Compound, Symmetry, Functional, Result
Ca₃Fe₅Sn₃O₁₆, #6, r²SCAN+U, theoretical bandgap energy 0.00 eV
C20H15NO, P-1, r²SCAN+rVV10, electron effective mass m* 6.90 m0
EuSi₆, #63, r²SCAN, Eu 5d electron count per atom (filled states) 1.6; normalized first moment of the occupied Eu 5d projected density of states about EF -4.84 eV; Eu 4f electron count per atom (filled states) 6.9; normalized first moment of the occupied Eu 4f projected density of states about EF -0.73 eV; Si 3p electron count per atom (filled states) 2.8; normalized first moment of the occupied Si 3p projected density of states about EF -4.53 eV
Sr2RhF7, P21/c, r²SCAN, r2SCAN gap without SOC 2.62 eV
YPd₂Ga, #62, r²SCAN, main component Vzz of the EFG tensor at Ga 4.48 ×10²¹ V/m²; electric field gradient asymmetry η at the gallium nucleus 0.15; unsigned quadrupole coupling constant (QCC) of Ga 18.5 MHz; highest-frequency Ga NQR line 9.30 MHz
BaPdAuBi₂, #11, r²SCAN+rVV10, DOS at EF with SOC 0.38 per eV per atom
HfZrFeRh, #216, r²SCAN, ε2 at 3 eV excluding the intraband (Drude) term 14; ε2 at 5 eV excluding the intraband (Drude) term 14
C17H18OS2, Iba2, r²SCAN+rVV10, ΔE_hull 147 meV atom⁻¹; cohesive energy 4.86 eV atom⁻¹; crystal density 1.33 g/cm3
Ta₈B₁₁, #44, r²SCAN, absorption cross section per unit volume of a small sphere in water from 400 to 700 nm 12 μm²/μm³; absorption cross section per unit volume of a small sphere in water from 700 to 1350 nm 5.2 μm²/μm³
NaLi₂PS₄, #121, r²SCAN shifted to the HSE06 gap, "ordinary refractive index at 589 nm 2.13; n (E ∥ c, λ = 589 nm) 2.09"
MnTi₃O₈, #186, HSE06, maximum magnitude of the atomic-sphere moment μ(Mn) 2.67 μB
C6H6N4O3Pb, P21/c, r²SCAN+rVV10, average volume of lead atoms by Bader partitioning 21.3 Å3; average volume of carbon atoms by Bader partitioning 8.9 Å3; average volume of oxygen atoms by Bader partitioning 14.8 Å3; average volume of nitrogen atoms by Bader partitioning 13.9 Å3; average volume of hydrogen atoms by Bader partitioning 4.4 Å3
ScZrRuZn, #99, r²SCAN, real part of the dielectric function at 633 nm 3.1; imaginary permittivity ε″ at 633 nm 26
LaYAg, I4mm, r²SCAN, lightness (L*) 81; colour parameter a* 1; yellowness (b*) 4; chroma C* 4
VFeAl, #107, r²SCAN, mean V spin magnetic moment including the spin polarization it induces 0.92 μB; mean Fe spin magnetic moment including the spin polarization it induces 1.6 μB
ordered W₀.₈₇₅Mo₀.₁₂₅, #166, r²SCAN, W 5d electron count per atom (filled states) 4.9; normalized first moment of the occupied W 5d projected density of states about EF -3.25 eV; Mo 4d electron count per atom (filled states) 5.2; normalized first moment of the occupied Mo 4d projected density of states about EF -3.16 eV
NiIr₃, #139, r²SCAN, DOS at EF with SOC 0.89 per eV per atom; cohesive energy with SOC 5.90 eV atom⁻¹
Ra₂PbO₄, #139, r²SCAN + spin-orbit coupling, spin splitting ΔEVB 0.00 meV; valence-band spin-splitting coefficient α 0.00 eV Å; conduction-band spin splitting Δc 0.00 meV; k-linear conduction-band spin-splitting coefficient 0.00 eV Å
Hf5Ga3B, P63/mcm, r²SCAN, Hf–B nearest-neighbor distance 2.38 Å; Hf–Ga nearest-neighbor distance 2.79 Å; Hf–Hf nearest-neighbor distance 2.81 Å
NbCrP, #189, r²SCAN, net spin moment 0.00 Bohr magnetons per atom
PbCu₂SiS₄, #154, r²SCAN, 11 component of the elastic stiffness tensor in Voigt notation 98.1 GPa; 12 component of the elastic stiffness tensor in Voigt notation 37.1 GPa; 13 component of the elastic stiffness tensor in Voigt notation 41.3 GPa; 33 component of the elastic stiffness tensor in Voigt notation 109 GPa; 44 component of the elastic stiffness tensor in Voigt notation 22.0 GPa; 14 component of the elastic stiffness tensor in Voigt notation -2.2 GPa
K₃La₃ZrS₈, #166, r²SCAN+rVV10 shifted to the HSE06 gap, lowest photon energy with direct absorption coefficient α_dir ≥ 1 μm⁻¹ 3.19 eV; theoretical blueshift of the absorption onset from the bandgap 0.22 eV; lowest photon energy with direct absorption coefficient α_dir ≥ 10 μm⁻¹ 3.51 eV; absorption coefficient at 589 nm from direct transitions 0.00 per μm; theoretical maximum power conversion efficiency of a 0.5 μm thick solar cell from direct absorption 3.0 %
NbSeBr, #160, r²SCAN, E_f -1.10 eV atom⁻¹
C₃₄H₄₂Si₄, #2, r²SCAN+rVV10, average volume of silicon atoms by Bader partitioning 4.4 Å3; average volume of carbon atoms by Bader partitioning 13.5 Å3; average volume of hydrogen atoms by Bader partitioning 7.3 Å3
K2Li2NpSe4, C2/m, r²SCAN+rVV10 shifted to the HSE06 gap, "n (λ = 589 nm, E at 8° to c) 2.27; refractive index at 589 nm in a direction 26° from the b axis 2.44; n(589 nm) at 29° from the a axis 2.44"
Li₇Ni₅O₁₂, #5, r²SCAN+U, E_f -1.55 eV atom⁻¹
TlGdCu2F8, I422, r²SCAN shifted to the HSE06 gap, static index of refraction (electronic only) 1.62; electronic dielectric constant 2.64; refractive index at 589 nm 1.64; optical birefringence (λ → ∞) 0.017; 589 nm birefringence 0.020; Abbe number 42
C₄H₄Mo₂N₂O₆, #61, r²SCAN+rVV10, net spin moment 0.00 Bohr magnetons per atom
MgZnTe2, Pmc21, r²SCAN+rVV10 shifted to the HSE06 gap, "index of refraction along a at a wavelength of 589 nm 2.68; refractive index nb at 589 nm 2.65; n (E ∥ c, λ = 589 nm) 2.67"
C₁₄H₁₂ClNO₂S, #2, r²SCAN+rVV10 shifted to the HSE06 gap, static index of refraction (electronic only) 1.82; electronic dielectric constant 3.32; refractive index at 589 nm 1.88; optical birefringence (λ → ∞) 0.187; 589 nm birefringence 0.200; Abbe number 19
SrGa₂Sn, #62, r²SCAN, DOS at the Fermi level 0.25 per eV per atom
Mg₂ZnNiO₄, #10, r²SCAN+U, E_f -2.23 eV atom⁻¹